DFT results

When MnP-type tungsten monophosphide (space group Pnma) (ε_[100] = +2%, uniaxial) is calculated with HSE06, the density of states within about 0.2 eV of the Fermi level is 0.291 states/eV per atom. When CdAgCu (space group I4mm) is calculated with PBEsol, the density of states within about 0.2 eV of the Fermi level is 0.269 states/eV per atom, the shear modulus (Hill average) is 27.21 GPa, the Young's modulus (Hill average) is 75.55 GPa, the Drude plasma energy (mean over directions) is 8.818 eV, the Drude plasma energy (in the basal plane) is 9.078 eV and the Drude plasma energy (along c) is 8.271 eV. We ran r2SCAN on Zn5AuCu2 (space group I4/mmm) and found that its density of states within about 0.2 eV of the Fermi level is 0.223 states/eV per atom. We ran MGGAC on NiZnTe (space group F-43m) and found that its density of states within about 0.2 eV of the Fermi level is 0.236 states/eV per atom and its mean Fermi velocity is 4.512 10⁵ m/s. When LaCdSi (space group I4_1md) (constrained to the LaAgSi lattice) is calculated with PBEsol, the density of states within about 0.2 eV of the Fermi level is 0.663 states/eV per atom. We ran PBEsol+D3(BJ) on η-AuSn4 (space group Ccce) (ε_[001] = +1.6%, uniaxial) and found that its density of states within about 0.2 eV of the Fermi level is 0.429 states/eV per atom, its energy relative to the unstrained cell is 1.389 meV/atom and its uniaxial stress, positive in tension is 1.183 GPa. When Y3LuB4 (space group Cm) (biaxially strained by +0.8% in the (001) plane) is calculated with LDA, the density of states within about 0.2 eV of the Fermi level is 0.666 states/eV per atom. When VZn (space group P21/m) (on the lattice of VCu) is calculated with LDA, the density of states within about 0.2 eV of the Fermi level is 0.825 states/eV per atom.